Simulation summary

| Formula | Space group | System | Theory | Remark | Result |
|---|---|---|---|---|---|
| Sc$_2$Zn$_3$Si | Fmmm | neutral V$_{\mathrm{Si}}$, 36-atom simulation cell | GGA-PBEsol | - | density of states within about 0.4 eV of the Fermi energy 0.582 states/eV per atom |
| VWCr2 | Fm-3m | (110) surface, 4.2 Å film | MVS | - | density of states within about 0.2 eV of the Fermi energy 1.473 states/eV per atom |
| Ti$_3$PtC$_2$ | P6$_3$/mmc | N$_{\mathrm{C}}$, site fraction 1/16 | r²SCAN | - | density of states within about 0.4 eV of the Fermi energy 0.521 states/eV per atom |
| Nb$_2$AlC MAX phase | - | - | mBEEF | - | density of states within about 0.4 eV of the Fermi energy 0.362 states/eV per atom |
| Au$_3$Cu$_2$Ge | P4/mmm | (110)-oriented surface, film thickness 6.6 Å | r2SCAN+SOC | - | density of states within about 0.2 eV of the Fermi energy 0.393 states/eV per atom |
| CrTiCN | P4mm | - | r²SCAN | doubtful | formation energy from the elements -0.92 eV/atom |
| ZnGaNO | Pca2$_1$ | Ti$_{\mathrm{Ga}}$, site fraction 1/8 | PET-OMAD-S+D3(BJ) (machine-learned potential) | - | substitution energy -1.72 eV |
| RhCo$_4$Pt$_3$ | C2/m | (010)-oriented surface, film thickness 5.3 Å | WC | - | density of states within about 0.2 eV of the Fermi energy 1.343 states/eV per atom; spin polarisation near the Fermi level -57.72 %; maximum atom-resolved spin moment 2.099 Bohr magnetons |
| V | Im-3m | Sc substituting for V, 1 in 32 | r²SCAN | - | substitution energy 1.46 eV |
| AgBiSb$_2$Te$_4$ | I4/mmm | - | HSE | - | density of states within about 0.4 eV of the Fermi energy 0.393 states/eV per atom |
| 4H-Ag | P63/mmc | (10-11) surface, 9.0 Å film | HSE | - | density of states within about 0.2 eV of the Fermi energy 0.262 states/eV per atom |
| Bi$_5$SbS$_4$Te$_5$ | Cm | - | PET-OMat-S+D3(BJ) (machine-learned potential) | - | G$_{VRH}$ 15.69 GPa; modulus of elasticity (Hill average) 40.55 GPa; Poisson's ratio ν$_H$ in the Hill approximation 0.292 |
| TaW3Mo3N7 | Cm | neutral W vacancy (site 2 of 3), 42-atom cell | r²SCAN | - | mean outward relaxation of the nearest neighbours around the defect 0.076 Å; displacement d$_{max}$ of the most displaced host atom 0.148 Å |
| BaGa$_2$B$_2$O$_7$ | Cmcm | neutral V$_{\mathrm{Ga}}$, 24-atom simulation cell | BLYP | - | net spin magnetisation per cell 3 Bohr magnetons; maximum atom-resolved spin moment 0.739 Bohr magnetons |
| Hf$_5$Fe$_4$Zn | P4/mmm | (110)-oriented surface, film thickness 8.8 Å | PET-OMat-S (machine-learned potential) | - | specific surface energy 1.91 J m-2 |
| SnGe$_2$SSe$_2$ | P3m1 | - | PET-OMat-S (machine-learned potential) | - | compression modulus 34 GPa |
| YScAuAg | P4mm | (110)-oriented surface, film thickness 4.9 Å | r²SCAN | - | average nearest-neighbor distance 2.788 Å; geometric slab thickness excluding atomic radii 2.639 Å; shortest interatomic distance 2.723 Å |
| Ti3SiGe2 | P63/mmc | - | r²SCAN | - | lattice parameter a 3.572 Å; c 18.68 Å |
| Sc$_7$Rh$_2$Se$_2$ | Imm2 | - | GGA-PBEsol | without LO-TO splitting | highest phonon wavenumber at q = 0 (without LO–TO splitting) 275 cm^-1 |
| Be$_4$CoAl | F$\bar{4}$3m | neutral Be$_{\mathrm{Al}}$, 48-atom simulation cell | r²SCAN | - | mean outward relaxation of the nearest neighbours around the defect -0.032 Å; displacement d$_{max}$ of the most displaced host atom 0.042 Å |
| TiAu$_3$Zn$_2$ | P4/mmm | - | PBEsol+DMFT | - | maximum long-time d-shell magnetic moment in the paramagnetic phase 0.553 Bohr magnetons; largest instantaneous d-electron local moment 1.725 Bohr magnetons; mass enhancement factor 1.432 |
| Ga$_3$BNP$_3$ | Amm2 | neutral Ga$_{\mathrm{B}}$, 48-atom supercell, referenced to the pure elements | r2SCAN+rVV10 | - | defect formation enthalpy ΔH$_f$ -0.01 eV |
| MoWCo$_3$Pt$_4$ | Cm | - | PBEsol+SOC | - | magnetic moment 0.30 μB per atom |
| Na$_2$CaSnBr$_6$ | R3 | Hg$_{\mathrm{Na}}$ (site 2 of 2), site fraction 1/6 | GGA-PBEsol | - | net spin magnetisation per cell 1 Bohr magnetons |